DFT results

RPBE//rev-vdW-DF2 run on loss of one H atom from adsorbed CH₂NH to the Al/Rh-terminated RhAl(110) surface, leaving CHNH* and H* (remark: not checked against measurements) finished: reaction energy (each species adsorbed separately) = -0.22 eV